Calculated properties

When C24H34O2S2 (P-1) is calculated with r²SCAN+rVV10, the energy of formation is -0.16 eV per atom. When Y2GeS5 (P21/c) is calculated with r²SCAN, the electrons per atom (filled shells, Y 4d) is 1.7, the electrons per atom (filled shells, Ge 4s) is 1.2, the band centre from the valence band top (filled shells, Ge 4s) is -10.08 eV, the electrons per atom (filled shells, Ge 4p) is 2.2, the electrons per atom (filled shells, S 3p) is 4.7 and the band centre from the valence band top (filled shells, S 3p) is -2.25 eV. We ran r²SCAN on CaMgF4 (C2/c) and found that its nearest neighbours (Mg–F) is 1.93 Å and its nearest neighbours (Ca–F) is 2.27 Å. When recoil-free γ-ray resonance absorption by gadolinium-155 in Gd2US5 (Pnma) is calculated with r²SCAN, the isomer shift against a source in SmPd3 (Gd) is 0.64 mm/s, the quadrupole coupling (Gd) is 3.57 mm/s, the field gradient Vzz (Gd) is 8.11 ×10²¹ V/m² and the field gradient's asymmetry (Gd) is 0.77. When Ag2CdIn2 (C2/m) is calculated with r²SCAN, the colour CIELAB (L*) is 91, the colour CIELAB (a*) is -2, the colour CIELAB (b*) is -1 and the colour CIELAB (C*) is 2. We ran r²SCAN on ordered FeTe1.5S0.5 (Pm) and found that its bulk modulus is 42 GPa. When Fe2NiAl3 (Pmmm) is calculated with r²SCAN, the nearest neighbours (Ni–Al) is 2.48 Å and the nearest neighbours (Fe–Al) is 2.56 Å. When Na3Ce2ScS6 (C2/m) is calculated with r²SCAN, the magnetisation is 0.083 T.